{"compound": "intermetallic FeRh3", "space_group": "Cmmm, orthorhombic", "method": "r2SCAN", "computed energy gap [eV]": 0.00}
{"compound": "indium gallium germanide InGa2Ge", "space_group": "R-3m, rhombohedral", "method": "r2SCAN", "enthalpy of formation [eV atom⁻¹]": 0.12}
{"compound": "AgCo(SeO4)2", "space_group": "C2/m", "method": "r2SCAN+U", "mean Ag spin magnetic moment including the spin polarization it induces [μ_B]": 1, "mean Co spin magnetic moment including the spin polarization it induces [μ_B]": 3}
{"compound": "lithium manganese arsenide LiMnAs", "space_group": "P4/nmm, tetragonal", "method": "r2SCAN", "main component Vzz of the EFG tensor at Li [×10²¹ V/m²]": -0.023, "asymmetry parameter η of the Li EFG tensor": 0.00, "magnitude of CQ(Li) [MHz]": 0.022, "highest nuclear quadrupole resonance frequency of lithium [MHz]": 0.011, "main component Vzz of the EFG tensor at Mn [×10²¹ V/m²]": 1.76, "asymmetry parameter η of the Mn EFG tensor": 0.00}